DFT results

the reaction SiHI* → SiH* + I* on Ni-terminated δ-Ni2Si(100) (axes b < a < c) by rev-vdW-DF2 (remark: not checked against measurements) => reaction energy at infinite separation of the adsorbed species -0.40 eV
AlN(10-10) with NH2 on every surface Al and H on every surface N, one per atom, reaction N-AlMe(OiPr)* + H → N-Al(OiPr)(CH2)* + H2 (hydrogen abstraction by a radical; following N-H* + AlMe2(OiPr) → N-AlMe(OiPr)* + CH4; the grafted Al is bonded to one N and one NH2 of the surface), cell cross-section 0.93 nm² parallel to the surface by r2SCAN+rVV10 => R(H-H) in the transition-state geometry, new bond 0.95 Å, transition-state interatomic distance of the C–H bond broken in the reaction 1.33 Å, lower bound on the imaginary frequency of the transition state 1037 cm^-1
transformation of Si(OH)3(CH3) plus HF into SiF(OH)2(CH3) plus H2O under aqueous conditions, non-ionized species at 1 mol·L⁻¹ in pure water, solvent not modeled explicitly by DLPNO-CCSD(T)/CBS//B3LYP-D4 plus ωB97M-V/SMD solvation (remark: checked against only a few measurements; the continuum hydrates HF too weakly) => reaction Gibbs energy Δ_rG at 25 °C -39.3 kJ mol⁻¹
polar orthorhombic ZrO2 (space group 29) with cation-site Sc at 6.25% and compensating O vacancies on 1.56% of the O sublattice, (001) film, ε_xx = ε_yy = 0%, single SQS cell (Zr30Sc2O63) by LDA (remark: not checked against measurements) => mean static relative permittivity at constant strain 24.5, ε_⊥ (static, normal to the film plane, fixed strain) 26.5, tr(ε_∞)/3 5.44, clamped static relative permittivity along a (long axis) 21.0, κ along b (static, fixed strain) 26.0, ε_c at fixed strain (static, polar axis) 26.5